DFT results

PBE run on Fe3C2 in Pnma finished: net magnetic moment μ = 0.79 μB/atom
r2SCAN run on CoCu in C2/m finished: net magnetic moment μ = 0.92 μB/atom
r2SCAN run on K3NiF5 in P4/mbm finished: net magnetic moment μ = 0.22 μB/atom
MS2 run on TiVCu3Pb3 in P4mm finished: net magnetic moment μ = 0.36 μB/atom